At the GGA-PBEsol level, zinc-blende ZnS in F-43m (-1.2% biaxial strain in the (001) plane) (remark: doubtful) shows a mean in-plane stress, positive in tension of -1.365 GPa. According to GGA-PBEsol, SrZn₂As₂ in P3̄m1 (with the lattice vectors of SrZn₂Sb₂) has an elastic constant C44 of 18.32 GPa, a Poisson's ratio (Hill average) of 0.128, a longitudinal speed of sound in a polycrystal of 3.326 km/s, a transverse speed of sound in a polycrystal of 2.172 km/s and an elastic Debye temperature of 237.7 K. At the GW (G0W0 from PBE) level, ScGaAl₂N₄ in P4̄2m shows a calculated band gap of 4.20 eV. According to GGA-PBEsol, cubic barium fluoride in Fm3̄m (12 GPa) has a shear modulus (Hill average) of 24.43 GPa, a Young's modulus (Hill average) of 68.47 GPa, an elastic constant C11 of 144.4 GPa, an elastic constant C12 of 101.4 GPa and an elastic constant C44 of 26.59 GPa. Experimentally, BaF2 (Fm-3m) at ambient pressure has a Young's modulus of 65.6 GPa (295 K, Hill average of single-crystal elastic constants), a C11 of 92 GPa (single crystal, 298 K), a C12 of 41.57 GPa (single crystal, 298 K) and a C44 of 26 GPa (300 K). Experimentally, BaF2 (frankdicksonite, Fm-3m) at ambient pressure has a shear modulus of 25.1 GPa (298 K).